Simulation summary

PET-MAD-S 1.6 (machine-learned potential) gives Ir3Rh3V2 (P-6m2, #187) a bulk elastic modulus of 263 GPa. SevenNet-0 (machine-learned potential) predicts that Mg3Rh2Ba (P6/mmm, #191) (remark: doubtful: it relaxed to a cell whose proportions differ from the given one's by over 8%) has a bulk elastic modulus of 63 GPa. PBEsol gives TiHf3S8 (C2/m, #12) a bulk elastic modulus of 68 GPa. r²SCAN gives Al2In2PSb3 (P-4m2, #115) a bulk elastic modulus of 55 GPa. PBEsol predicts that NbZrHf2N4 (P4mm, #99) has a bulk elastic modulus of 287 GPa. PET-OMAD-S+D3(BJ) (machine-learned potential) gives CaAg2Te2 (P-3m1) a bulk elastic modulus of 55 GPa. HSE06 predicts that AlInCaGe2 (P3m1, #156) has a bulk elastic modulus of 54 GPa. PBEsol gives Sc2MgSe2Te2 (P1, #1) a bulk elastic modulus of 20 GPa. PBEsol predicts that AgIrRu2 (Pmmm, #47) has a bulk elastic modulus of 248 GPa. PBEsol predicts that PtHfSrBaO6 (Cm, #8) has a bulk elastic modulus of 179 GPa. HISS gives Al2CuNiCo (P3m1, #156) a bulk elastic modulus of 149 GPa. PET-OMat-S (machine-learned potential) gives Co2ReTi3 (P4/mmm, #123) a bulk elastic modulus of 173 GPa.